DFT results

BaBiO2Br in I4mm, -2% uniaxial strain along [110] / WC / calculated smallest direct gap 2.223 eV